Simulation summary

compound, symmetry, case, theory, remark, result, lab value
ScZnAlO4, R3m, -, rigid-ion Morse (force field), -, elastic constant C44 78.00 GPa, -
chalcopyrite copper aluminum sulfide, #122, "Br substitutional on S (Br_S), 1 in every 16 substituted", PBE+D3(BJ), doubtful, net spin moment of the cell 0.003 μB; largest spin moment on one atom 0.000 μB, -
Cd3HgSe3S, Pm, -, DFT-PBE, -, volume 28.9 Å³ per atom, -
RuIr, R-3m, "(11-20) surface, 5.4 Å film", DFT-PBE, -, work function 4.82 eV, -
alpha-LiAlO2, R-3m, "(11-20) surface, 7.0 Å film", r2SCAN+D4, doubtful: it includes the strain energy of another functional's geometry, surface energy 2.53 J/m², -
PbSiC2, #156, "neutral vacancy on the Si sublattice (V_Si) (site 1 of 2), 32-atom supercell", DFT-PBE, "doubtful: the moment doesn't fit the electron count, so bands are partly filled on this k-mesh", net spin moment of the cell 0.968 μB; largest spin moment on one atom 0.221 μB, -
ZrTi2N3, P-3m1, "(10-10) surface, 10.6 Å film", DFT-r2SCAN, -, surface energy 2.65 J/m², -
TiNiSi2, #31, "(1 0 0) slab, t_film = 3.8 Å", DFT-PBEsol, -, surface energy 1.71 J/m², -
Ge2Si, C2/m, "Sb substituting for Ge (next to 3 Ge and 1 Si), under +0.5% of biaxial strain in the (001) plane ({311} on the underlying cubic axes), 1 in 24", PW91, doubtful: it includes the strain energy of another functional's geometry, substitution energy 0.84 eV, -
Ni3PtGeSi3, #6, -, optB88-vdW, doubtful: it includes the strain energy of another functional's geometry, formation energy -0.43 eV per atom, -
2H-AuAlO2, #194, "(10-10) slab, t_film = 7.6 Å", HSE06@PBE, -, computed smallest direct gap 2.656 eV, -
CoPdGe2, #4, "(0 0 1) slab, t_film = 14.6 Å", DFT (LDA), -, density of states within about 0.2 eV of the Fermi level 0.566 states/eV per atom, -
ordered Ga0.5Al1.5O3, #146, "neutral vacancy on the Al sublattice (V_Al) (site 1 of 3), pure-element reservoirs, 40-atom supercell", DFT-PBE, -, formation energy 11.69 eV, -
zinc-blende scandium mononitride, -, "(1 1 0) slab, t_film = 10.3 Å", DFT-HSE06, -, electron affinity 1.77 eV, -
Pd7Se2, #14, -, DFT-PBEsol, -, density of states within about 0.4 eV of the Fermi level 0.561 states/eV per atom, -
MgCdZn2O4, #121, -, DFT-PBEsol, -, longitudinal speed of sound in a polycrystal 5.662 km/s; transverse speed of sound in a polycrystal 2.494 km/s; elastic Debye temperature 358.2 K, -
ordered NiGe0.5Si0.5, #4, -, PET-OMat-S (machine-learned potential), -, shear modulus (Hill average) 32.73 GPa; Young's modulus (Hill average) 91.30 GPa, -
ordered GaTe0.25Se0.75, #8, "2D slab, 2-layer slab", PBE0@PBE, -, electron affinity 3.25 eV, -
NaLi2S3, #38, -, DFT-PBE, doubtful: it includes the strain energy of another functional's geometry, formation energy -0.85 eV per atom, -
Al3Ag, Pm-3m, -, DFT-PBEsol, -, density of states within about 0.2 eV of the Fermi level 0.344 states/eV per atom; mean Fermi velocity 12.89 10⁵ m/s, -
BN, -, "C substituting for N in a sheet, 1 in 16", DFT-PBEsol, -, ionization energy 5.58 eV, -
RbYCdAs2, Cmc21, "(010) surface, 22.5 Å film", DFT-PBEsol, -, ionization energy 3.50 eV, -
In2AlAs2Sb, #44, "Te substitutional on As (Te_As) (next to 2 Al and 2 In), 10% Te-doped", DFT-r2SCAN, -, lattice constant a 4.353 Å; lattice constant b 4.381 Å; lattice constant c 18.52 Å; mean distance from the doped site to its 4 nearest neighbours 2.857 Å; change in volume per atom 2.655 %, -
Nb2O5, Pbam, "Cl substituting for O (site 2 of 3), 1 in 20", vdW-DF-cx, -, computed widest gap near the Fermi level 2.474 eV; computed gap between filled and empty levels 0.000 eV, undoped Nb2O5 (phase not stated): band gap = 3.4 eV (approximate)
Mn3In, #187, -, DFT-PBE, doubtful, computed band gap 0.00 eV, -
AlIn2GaSe4, -, 2D slab, DFT-PBE, -, electron effective mass 0.19 electron masses, -
CaFeP2O7, #2, "neutral vacancy on the O sublattice (V_O) (site 7 of 7), 44-atom supercell", DFT-HSE06, -, computed gap between filled and empty levels 3.359 eV; net spin moment of the cell 16 μB; largest spin moment on one atom 3.746 μB, -
Mg2ZrO4, #74, "Ti substitutional on Zr (Ti_Zr), 1 in every 4 substituted", PET-OMat-S (machine-learned potential), -, substitution energy 0.80 eV, -
Sn2Si5Ge7, Imm2, "neutral H interstitial, 28-atom cell, from the pure elements", optB86b-vdW, doubtful: it includes the strain energy of another functional's geometry, formation energy 1.20 eV, -
LiRhAl2, Fm-3m, "neutral Al-on-Rh antisite, 32-atom cell, from the pure elements", PET-OMAD-S (machine-learned potential), -, formation energy 2.07 eV, -
SnZnSe2, #160, "2D slab, 2-layer slab", DFT-PBE, doubtful, electron affinity 3.97 eV, -
NaLiNb2O6, #146, "Sn substitutional on Nb (Sn_Nb) (site 1 of 2), 1 in every 8 substituted", WC, doubtful: it includes the strain energy of another functional's geometry, substitution energy 6.61 eV, -